Computed values

Calculations on Fe10SnSi [No. 12] with DFT (r2SCAN) yield a mean bond length between the Si site and its 14 nearest neighbours of 2.668 Å.